Simulation summary

Task: estimate the PBE result for B₃C₆P₂N in P1 (remark: doubtful: it includes the strain energy of another functional's geometry).
Answer: ΔH_mix relative to BC₂N (Pmm2) and BC₂P (Pmm2) 103.3 meV atom⁻¹

Q: What does HSE03 give for B3C6PN2 in P1 (remark: doubtful: it includes the strain energy of another functional's geometry)?
A: The ΔH_mix relative to BC₂N (Pmm2) and BC₂P (Pmm2) is 119.7 meV atom⁻¹.